First-principles data

formula & space group & system & functional & D(E) averaged from about 0.4 eV below to about 0.4 eV above E$_F$ [states/eV per atom] & spin polarization near the Fermi level [%] & total spin moment m$_s$ of the cell [Bohr magnetons] & maximum spin magnetic moment on a single atom [Bohr magnetons] \\
\hline
tetragonal Sr₂HfRuO₆ & I4/m, #87 & N substituting for O (N_{O}) (6-fold site), 16.7% N & optB88-vdW & 0.370 & 12.93 & 2.016 & 1.118 \\